First-principles data

Co2Cr3FeO8 [R-3m]
functional: PBE
remark: not the ground state
formation energy from the elements: -1.49 eV/atom

ordered ScTa<sub>0.5</sub>Nb<sub>0.5</sub>N<sub>2</sub> [P-6m2, No. 187]
functional: PBE
formation energy from the elements: -1.66 eV/atom

ordered Cd<sub>0.5</sub>Zn<sub>0.5</sub>WO<sub>4</sub> [P2, No. 3]
functional: LDA
formation energy from the elements: -2.37 eV/atom

Pb<sub>3</sub>Zr<sub>2</sub>TiO<sub>9</sub> [Pm, No. 6]
functional: vdW-DF
remark: doubtful: it includes the strain energy of another functional's geometry
formation energy from the elements: -2.59 eV/atom

Fe<sub>2</sub>Ni<sub>3</sub> [Immm, No. 71]
functional: PBE
formation energy from the elements: -0.06 eV/atom

Mg<sub>2</sub>LaTaO<sub>6</sub> [R-3, No. 148]
functional: MACE-MPA-0+D3(BJ) (machine-learned potential)
formation energy from the elements: -3.12 eV/atom

hafnium oxide [Pbca, No. 61]
functional: MACE-MPA-0 (machine-learned potential)
formation energy from the elements: -3.73 eV/atom
observed: HfO2 (phase not stated): formation enthalpy = -1118 kJ/mol (298 K)

Lu<sub>2</sub>Y<sub>2</sub>N<sub>3</sub>F<sub>3</sub> [Pm, No. 6]
functional: r2SCAN
remark: doubtful: it includes the strain energy of another functional's geometry
formation energy from the elements: -2.87 eV/atom

Co<sub>6</sub>PdPtSi<sub>8</sub> [R3, No. 146]
functional: r2SCAN
remark: doubtful: it includes the strain energy of another functional's geometry
formation energy from the elements: -0.40 eV/atom

Cd<sub>3</sub>AuP<sub>6</sub> [P-1, No. 2]
functional: PBEsol
formation energy from the elements: 0.03 eV/atom

NbPdSi [Pnma, No. 62]
functional: PBEsol
formation energy from the elements: -0.77 eV/atom

CdSiS<sub>3</sub> [P3m1, No. 156]
functional: r2SCAN+D3(BJ)
remark: doubtful: it includes the strain energy of another functional's geometry
formation energy from the elements: -0.42 eV/atom

Sb2SeTe2 [R3m], sheet, 1 layer
functional: PET-MAD-S 1.6+D3(BJ) (machine-learned potential)
formation energy from the elements: -0.11 eV/atom

strontium zirconate [Pnma, No. 62]
functional: WC
remark: doubtful: it includes the strain energy of another functional's geometry
formation energy from the elements: -3.39 eV/atom
observed: formation enthalpy = -1767.3 kJ/mol (298 K)

CdZnSSe [R3m]
functional: PBEsol
formation energy from the elements: -0.65 eV/atom

ordered PbHf<sub>0.5</sub>Ti<sub>0.5</sub>O<sub>3</sub> [I4/m, No. 87]
functional: SevenNet-0 (machine-learned potential)
formation energy from the elements: -2.46 eV/atom

SnPb3O4 [I4mm], sheet, 1 layer
functional: LDA
remark: doubtful: it includes the strain energy of another functional's geometry
formation energy from the elements: -1.35 eV/atom

scandium aluminate [Cm, No. 8]
functional: SevenNet-l3i5 (machine-learned potential)
formation energy from the elements: -3.15 eV/atom

TiSnSi<sub>2</sub>O<sub>8</sub> [P3m1, No. 156]
functional: WC
remark: doubtful: it includes the strain energy of another functional's geometry
formation energy from the elements: -2.43 eV/atom

Ti<sub>3</sub>NbC<sub>2</sub> [Imm2, No. 44]
functional: WC
remark: doubtful: it includes the strain energy of another functional's geometry
formation energy from the elements: -0.69 eV/atom

Ge<sub>5</sub>C<sub>3</sub> [P-43m, No. 215]
functional: SCAN
formation energy from the elements: 0.61 eV/atom

sodium thioarsenate [P-42<sub>1</sub>c, No. 114]
functional: rev-vdW-DF2
remark: doubtful: it includes the strain energy of another functional's geometry
formation energy from the elements: -0.86 eV/atom

ScGaAl<sub>2</sub>O<sub>6</sub> [R3, No. 146]
functional: r2SCAN
remark: doubtful: it includes the strain energy of another functional's geometry
formation energy from the elements: -3.07 eV/atom

NbSSe [P-3m1, No. 164], two-dimensional structure, 1 ML
functional: LDA
remark: doubtful: it includes the strain energy of another functional's geometry
formation energy from the elements: -1.01 eV/atom